{"compound": "InTaPd₂", "space_group": "P4/mmm, no. 123", "method": "r2SCAN", "spectral extent of optical hyperbolicity [eV]": 0.00, "avg. Im ε_inter for λ from 800 to 2500 nm": 27}
{"compound": "SrPdO₅P", "space_group": "C2/c, no. 15", "method": "r2SCAN", "N_4d(EF) of Sr in states/(eV·Sr atom)": 0.018, "N_4d(EF) of Pd in states/(eV·Pd atom)": 1.15, "N_3p(EF) of P in states/(eV·P atom)": 0.002, "N_2p(EF) of O in states/(eV·O atom)": 0.23}
{"compound": "Ag₅Sc₄Ca", "space_group": "P4/mmm, no. 123", "method": "r2SCAN", "average volume per atom [Å³ per atom]": 20.8}
{"compound": "AgLi₃H₄", "space_group": "Pmn2₁, no. 31", "method": "r2SCAN+SOC", "spin-orbit-induced spin splitting in the valence band [meV]": 8, "k-linear spin-splitting coefficient of the valence band [eV Å]": 0.10, "spin-orbit-induced spin splitting in the conduction band [meV]": 5}